Formula; Case; Functional; Remark; Energy relative to H on the surface [eV]
interstitial H in the Rh(100) subsurface; hydrogen overlayer of 10.4 atoms/nm² (6 per cell), most loosely bound atom at its most stable interstitial site 2.15–4.3 Å deep, others left adsorbed; BEEF-vdW on rescaled rev-vdW-DF2 geometries; the same calculation in rev-vdW-DF2 missed its lab check on pure metals; 0.69